According to GFN1-xTB (tight binding), Ge3Si3C2 [Pmm2] (-1.2% uniaxial strain along [001]) has an energy difference ΔE with respect to the unstrained lattice of 0.759 meV/atom and a uniaxial stress (tension positive) of -1.411 GPa.
According to PET-OMAD-S (machine-learned potential), Pd3Ni3Ag2AuSn6 [R3] (+2% biaxial strain in the (10-10) plane) has an energy difference ΔE with respect to the unstrained lattice of 6.696 meV/atom and a mean in-plane normal stress in the tension-positive convention of 2.955 GPa.
According to MACE-MPA-0 (machine-learned potential), AlIn₅P₆ [Pm, no. 6] (under biaxial strain of +1.5% in the (010) plane) has an energy difference ΔE with respect to the unstrained lattice of 4.739 meV/atom and a mean in-plane normal stress in the tension-positive convention of 1.956 GPa.
According to PET-OMat-S (machine-learned potential), ordered LaIr₂Ge₀.₅Si₁.₅ [P4̄m2, no. 115] (under biaxial strain of -3.6% in the (001) plane) has an energy difference ΔE with respect to the unstrained lattice of 35.83 meV/atom and a mean in-plane normal stress in the tension-positive convention of -9.060 GPa.
At the PBEsol level, Ag₅PO₄F₂ [Amm2, no. 38] ([100] axis strained by +3%, remaining dimensions unchanged) shows an energy difference ΔE with respect to the unstrained lattice of 4.678 meV/atom and a uniaxial stress (tension positive) of 3.767 GPa.
According to PBEsol, CdHgZn2S4 [I-42m] (-1% uniaxial strain along [001]) has an energy difference ΔE with respect to the unstrained lattice of 0.296 meV/atom and a uniaxial stress (tension positive) of -0.398 GPa.
According to SevenNet-l3i5 (machine-learned potential), YGe₃ [Cmcm, no. 63] (under biaxial strain of -1% in the (100) plane) has an energy difference ΔE with respect to the unstrained lattice of 1.441 meV/atom and a mean in-plane normal stress in the tension-positive convention of -1.108 GPa.
According to HSE06, Li3PSe4 [Pmn21] (-2.4% biaxial strain in the (010) plane, other dimensions held) (remark: doubtful: two programs disagree under PBEsol) has an energy difference ΔE with respect to the unstrained lattice of 5.404 meV/atom.
According to PBEsol, Ti4Mo3 [C2/m] (+3% biaxial strain in the (100) plane, other dimensions held) has an energy difference ΔE with respect to the unstrained lattice of 28.53 meV/atom and a mean in-plane normal stress in the tension-positive convention of 9.713 GPa.
At the PET-OMat-S (machine-learned potential) level, Au₄Mo [C2/m, no. 12] (ε_biax = +2% in the (010) plane, all other strains zero) shows an energy difference ΔE with respect to the unstrained lattice of 12.15 meV/atom and a mean in-plane normal stress in the tension-positive convention of 5.268 GPa.
At the MEAM (force field) level, Ni₃Ti₅ [P4/mmm, no. 123] (under biaxial strain of -1.2% in the (001) plane) shows an energy difference ΔE with respect to the unstrained lattice of 1.800 meV/atom and a mean in-plane normal stress in the tension-positive convention of -1.705 GPa.
According to SevenNet-l3i5 (machine-learned potential), AlYCO [R3̄m, no. 166] (-2.4% uniaxial strain parallel to [112̄0]) has an energy difference ΔE with respect to the unstrained lattice of 5.841 meV/atom and a uniaxial stress (tension positive) of -5.798 GPa.
According to PET-MAD-S 1.6 (machine-learned potential), AlN [Fm-3m] (-1% uniaxial strain along [110]) has an energy difference ΔE with respect to the unstrained lattice of 1.319 meV/atom and a uniaxial stress (tension positive) of -5.133 GPa.
At the r²SCAN level, Sr2CuO2I [R-3m] (-0.8% biaxial strain in the (0001) plane) shows an energy difference ΔE with respect to the unstrained lattice of 1.137 meV/atom and a mean in-plane normal stress in the tension-positive convention of -0.836 GPa.
According to EAM (force field), CuAg₉ [C2/m, no. 12] ([001] axis strained by +2%, remaining dimensions unchanged) has an energy difference ΔE with respect to the unstrained lattice of 3.027 meV/atom and a uniaxial stress (tension positive) of 2.818 GPa.
According to r2SCAN+rVV10, PdSe₂ [P2₁/c, no. 14] (under biaxial strain of -2% in the (010) plane) has an energy difference ΔE with respect to the unstrained lattice of 6.860 meV/atom and a mean in-plane normal stress in the tension-positive convention of -2.551 GPa.
At the rigid-ion Morse (force field) level, 2H-ScCuO2 [P63/mmc] (+2.4% shear strain between [1-100] and [11-20]) shows an energy difference ΔE with respect to the unstrained lattice of 1.784 meV/atom and a shear stress of 1.877 GPa.
According to SCAN, chalcopyrite AlCuSe₂ (-0.5% uniaxial strain parallel to [001]) has an energy difference ΔE with respect to the unstrained lattice of 0.104 meV/atom and a uniaxial stress (tension positive) of -0.285 GPa.
According to MACE-MPA-0 (machine-learned potential), stannite-type CdCu₂SiTe₄ (under biaxial strain of -4.5% in the (100) plane) has an energy difference ΔE with respect to the unstrained lattice of 19.77 meV/atom and a mean in-plane normal stress in the tension-positive convention of -2.474 GPa.
According to PET-OMat-S+D3(BJ) (machine-learned potential), Sb₂Se₂Te [R3m, no. 160] (+1.5% [112̄0]/[11̄00] shear strain) has an energy difference ΔE with respect to the unstrained lattice of 0.507 meV/atom and a shear stress of 0.378 GPa.
At the SevenNet-l3i5 (machine-learned potential) level, anti-CdCl2-type Y₂C (under biaxial strain of +0.75% in the (101̄0) plane) shows an energy difference ΔE with respect to the unstrained lattice of 1.005 meV/atom and a mean in-plane normal stress in the tension-positive convention of 0.914 GPa.
According to PET-MAD-S 1.6+D3(BJ) (machine-learned potential), As₂S₂Se [R3̄m, no. 166] (under biaxial strain of +0.75% in the (0001) plane) has an energy difference ΔE with respect to the unstrained lattice of 0.892 meV/atom and a mean in-plane normal stress in the tension-positive convention of 0.878 GPa.
At the rVV10 level, C4Cl4S3 [P-1] (-1.5% biaxial strain in the (001) plane) shows an energy difference ΔE with respect to the unstrained lattice of 0.937 meV/atom and a mean in-plane normal stress in the tension-positive convention of -0.498 GPa.
According to PBEsol, wurtzite-derived Mg₂PN₃ (under biaxial strain of +2.4% in the (100) plane) (remark: doubtful: two programs disagree under PBEsol) has an energy difference ΔE with respect to the unstrained lattice of 10.68 meV/atom.